Simulation summary

rVV10 predicts that Zr2TiVS8 (P-3m1, trigonal) has a max. atomic spin moment m_s of 1.120 Bohr magnetons.
HSE12s predicts that a nanosheet of ordered VSnS1.5Se2.5 (Cm, monoclinic) (1 layer) has a max. atomic spin moment m_s of 1.657 Bohr magnetons.